According to r²SCAN, dissolved Si in NbN (P-6m2) (rich limits set by the pure elements or spontaneous vacancies, ignoring other compounds) (remark: this method missed its lab check) has a Q (V_Nb mechanism, equilibrium, Nb-rich, from the most stable site) of 6.91 eV, a Q (V_N mechanism, equilibrium, Nb-rich, from the most stable site) of 5.34 eV, a Q (V_Nb mechanism, equilibrium, N-rich, from the most stable site) of 2.99 eV and a Q (V_N mechanism, equilibrium, N-rich, from the most stable site) of 12.05 eV.
At the PBEsol on r2SCAN geometries level, solute Si atoms in Nb2N (diniobium nitride) (P-31m, no. 162) (chemical-potential range limited by precipitation of the pure elements or by vacancies forming spontaneously, without other compounds as competing phases) (remark: the same calculation in r2SCAN missed its lab check) shows a Q (V_Nb mechanism, equilibrium, Nb-rich, from the most stable site) of 6.45 eV and a Q (V_Nb mechanism, equilibrium, N-rich, from the most stable site) of 3.93 eV.
At the r²SCAN level, solute W atoms in NbC (niobium(IV) carbide) (Fm-3m, no. 225) (chemical-potential range limited by precipitation of the pure elements or by vacancies forming spontaneously, without other compounds as competing phases) (remark: this method missed its lab check; this route is in doubt) shows a Q (V_Nb mechanism, equilibrium, Nb-rich, from the most stable site) of 7.51 eV and a Q (V_Nb mechanism, equilibrium, C-rich, from the most stable site) of 7.45 eV.